Calculated properties

| Compound | Symmetry | Theory | Bulk modulus [GPa] |
|---|---|---|---|
| PbSn3Te4 | Pm-3m | DFT (r2SCAN) | 43 |